r2SCAN+rVV10 gives SiH3(NMe2) adsorbed on Ge(111), with one H on each top Ge atom (non-dissociative adsorption, θ = 0.80 nm⁻²) (remark: not checked against measurements) a ΔE_ads (negative means binding) of -0.29 eV.